Ba2SrAu3 (P-3m1) by DFT-r2SCAN -> unscreened plasma energy of free electrons 4.03 eV, least unscreened plasma energy over polarisations 3.90 eV, lowest plasmon 9.20 eV, plasmonic quality −ε1/ε2 at 633 nm 0.45, sunlight absorbed by an opaque piece 44 %, daylight through a 10 nm film 58 %
SnIn4Ca (Cmcm) by DFT-r2SCAN -> unscreened plasma energy of free electrons 5.91 eV, least unscreened plasma energy over polarisations 5.30 eV, lowest plasmon 11.86 eV, plasmonic quality −ε1/ε2 at 633 nm 1.5, sunlight absorbed by an opaque piece 17 %, daylight through a 10 nm film 18 %
Ir3Rh2Y (P6/mmm) by DFT-r2SCAN -> unscreened plasma energy of free electrons 5.59 eV, least unscreened plasma energy over polarisations 5.30 eV, lowest plasmon 9.54 eV, plasmonic quality −ε1/ε2 at 633 nm 0.49, sunlight absorbed by an opaque piece 29 %, daylight through a 10 nm film 18 %
Pd5Sc4Y (P4/mmm) by DFT-r2SCAN -> unscreened plasma energy of free electrons 5.40 eV, least unscreened plasma energy over polarisations 3.35 eV, lowest plasmon 10.72 eV, plasmonic quality −ε1/ε2 at 633 nm 0.89, sunlight absorbed by an opaque piece 37 %, daylight through a 10 nm film 56 %
Ca2Ag3Au2 (C2/m) by DFT-r2SCAN -> unscreened plasma energy of free electrons 5.11 eV, least unscreened plasma energy over polarisations 4.91 eV, lowest plasmon 8.24 eV, plasmonic quality −ε1/ε2 at 633 nm 0.87, sunlight absorbed by an opaque piece 31 %, daylight through a 10 nm film 39 %
GaCuIrNi (F-43m) by DFT-r2SCAN -> unscreened plasma energy of free electrons 5.19 eV, lowest plasmon 15.22 eV, plasmonic quality −ε1/ε2 at 633 nm 0.22, sunlight absorbed by an opaque piece 40 %, daylight through a 10 nm film 26 %, mean interband ε2 from 800 to 2500 nm 32
Cu3Ag (Cmcm) by DFT-r2SCAN -> unscreened plasma energy of free electrons 8.35 eV, least unscreened plasma energy over polarisations 8.04 eV, plasmonic quality −ε1/ε2 at 633 nm 1.7, sunlight absorbed by an opaque piece 18 %, daylight through a 10 nm film 44 %, width of hyperbolic range 0.00 eV
Al2Zn4Ca3 (C2/m) by DFT-r2SCAN -> unscreened plasma energy of free electrons 4.31 eV, least unscreened plasma energy over polarisations 3.67 eV, lowest plasmon 12.31 eV, plasmonic quality −ε1/ε2 at 633 nm 0.68, sunlight absorbed by an opaque piece 34 %, daylight through a 10 nm film 30 %
Mg2TiTaN4 (P2/m) by DFT-r2SCAN -> unscreened plasma energy of free electrons 4.17 eV, least unscreened plasma energy over polarisations 2.90 eV, lowest plasmon 1.58 eV, width of clear window above plasmon 0.69 eV, sunlight absorbed by an opaque piece 61 %, daylight through a 10 nm film 79 %
Ga2ZnAg9 (P4/mmm) by DFT-r2SCAN -> unscreened plasma energy of free electrons 7.50 eV, least unscreened plasma energy over polarisations 7.09 eV, plasmonic quality −ε1/ε2 at 633 nm 3.0, sunlight absorbed by an opaque piece 14 %, daylight through a 10 nm film 40 %, width of hyperbolic range 0.00 eV
Al2Ag (P4/nmm) by DFT-r2SCAN -> unscreened plasma energy of free electrons 8.20 eV, least unscreened plasma energy over polarisations 5.84 eV, lowest plasmon 13.64 eV, plasmonic quality −ε1/ε2 at 633 nm 0.64, sunlight absorbed by an opaque piece 18 %, daylight through a 10 nm film 6 %
CaPdPt (Imma) by DFT-r2SCAN -> unscreened plasma energy of free electrons 4.38 eV, least unscreened plasma energy over polarisations 3.83 eV, lowest plasmon 9.23 eV, plasmonic quality −ε1/ε2 at 633 nm 0.63, sunlight absorbed by an opaque piece 38 %, daylight through a 10 nm film 32 %
Al5Pt3Ba (Cmcm) by DFT-r2SCAN -> unscreened plasma energy of free electrons 4.38 eV, least unscreened plasma energy over polarisations 2.40 eV, lowest plasmon 13.09 eV, plasmonic quality −ε1/ε2 at 633 nm 0.80, sunlight absorbed by an opaque piece 38 %, daylight through a 10 nm film 42 %
Cu5Pt5Y2 (Pmmm) by DFT-r2SCAN -> unscreened plasma energy of free electrons 4.17 eV, least unscreened plasma energy over polarisations 3.54 eV, plasmonic quality −ε1/ε2 at 633 nm 0.16, sunlight absorbed by an opaque piece 37 %, daylight through a 10 nm film 19 %, width of hyperbolic range 0.00 eV
Pd13Mg4La6 (Im-3m) by DFT-r2SCAN -> unscreened plasma energy of free electrons 2.70 eV, lowest plasmon 10.18 eV, sunlight absorbed by an opaque piece 46 %, daylight through a 10 nm film 27 %, mean interband ε2 from 800 to 2500 nm 33
Sr2YRh4Sn3 (P-4m2) by DFT-r2SCAN -> unscreened plasma energy of free electrons 2.85 eV, least unscreened plasma energy over polarisations 2.16 eV, lowest plasmon 12.85 eV, sunlight absorbed by an opaque piece 47 %, daylight through a 10 nm film 28 %, width of hyperbolic range 0.00 eV
MoNb2Ta3 (P2_1/m) by DFT-r2SCAN -> unscreened plasma energy of free electrons 5.01 eV, least unscreened plasma energy over polarisations 4.82 eV, lowest plasmon 14.34 eV, plasmonic quality −ε1/ε2 at 633 nm 0.15, sunlight absorbed by an opaque piece 33 %, daylight through a 10 nm film 24 %
Pd3Mg2P (R-3m) by DFT-r2SCAN -> unscreened plasma energy of free electrons 5.19 eV, least unscreened plasma energy over polarisations 4.44 eV, lowest plasmon 13.23 eV, plasmonic quality −ε1/ε2 at 633 nm 0.47, sunlight absorbed by an opaque piece 41 %, daylight through a 10 nm film 30 %
Zn4PdSr2Si3 (P-4m2) by DFT-r2SCAN -> unscreened plasma energy of free electrons 3.88 eV, least unscreened plasma energy over polarisations 2.69 eV, lowest plasmon 13.29 eV, sunlight absorbed by an opaque piece 47 %, daylight through a 10 nm film 23 %, width of hyperbolic range 0.00 eV
Pt2MgSi2 (C2/m) by DFT-r2SCAN -> unscreened plasma energy of free electrons 4.58 eV, least unscreened plasma energy over polarisations 3.95 eV, lowest plasmon 17.67 eV, sunlight absorbed by an opaque piece 49 %, daylight through a 10 nm film 29 %, width of hyperbolic range 0.00 eV
RhZr2Ge2 (P4/mbm) by DFT-r2SCAN -> unscreened plasma energy of free electrons 2.01 eV, least unscreened plasma energy over polarisations 1.29 eV, lowest plasmon 16.32 eV, sunlight absorbed by an opaque piece 49 %, daylight through a 10 nm film 21 %, width of hyperbolic range 0.04 eV
Ga4InAg3Ca2 (P-4m2) by DFT-r2SCAN -> unscreened plasma energy of free electrons 5.84 eV, least unscreened plasma energy over polarisations 5.10 eV, lowest plasmon 11.85 eV, plasmonic quality −ε1/ε2 at 633 nm 0.92, sunlight absorbed by an opaque piece 31 %, daylight through a 10 nm film 37 %
AgTiB (R3m) by DFT-r2SCAN -> unscreened plasma energy of free electrons 2.02 eV, least unscreened plasma energy over polarisations 1.29 eV, lowest plasmon 10.19 eV, plasmonic quality −ε1/ε2 at 633 nm 0.57, sunlight absorbed by an opaque piece 39 %, daylight through a 10 nm film 35 %
Bi2AgSbTe4 (P2/m) by r2SCAN+rVV10 -> unscreened plasma energy of free electrons 6.25 eV, least unscreened plasma energy over polarisations 6.03 eV, lowest plasmon 15.76 eV, plasmonic quality −ε1/ε2 at 633 nm 0.52, sunlight absorbed by an opaque piece 27 %, daylight through a 10 nm film 13 %